HSE06-D3(BJ)//r2SCAN+rVV10 run on amorphous SiO2 with 4.1 OH per 100 Å² of surface, (tert-butyl)phosphine adsorbed, 1.45 nm² surface unit cell (remark: not checked against measurements; one patch of a glass that a learned potential made; the slab has a lower form) finished: molecular adsorption energy (negative if bound) = -0.98 eV
optB88-vdW//r2SCAN+rVV10 run on bare W(110), MoO2Cl2 adsorbed on a full inhibitor layer of bis(dimethylamino)dimethylsilane (bound by SiMe2(NMe2)2 → SiC4H12N* + C2H6N*; 1.3 per nm²), less one molecule per cell,, 1.48 nm² cell (remark: not checked against measurements) finished: molecular adsorption energy (negative if bound) = -4.01 eV
rev-vdW-DF2//r2SCAN+rVV10 run on beta-Si3N4 (0001) with 6.0 OH and 6.0 NH groups per nm², (cyclopentadienyl)trimethoxohafnium adsorbed, 1.50 nm² surface unit cell (remark: not checked against measurements; the slab has a lower form) finished: molecular adsorption energy (negative if bound) = -1.02 eV
r2SCAN+rVV10 run on clean Ru(0001), MoO2Cl2 adsorbed on a full inhibitor layer of 3-hexyne (bound by hexyne → C6H9* + ½ H2; 3.2 per nm²), 1.57 nm² surface unit cell (remark: not checked against measurements) finished: molecular adsorption energy (negative if bound) = -0.68 eV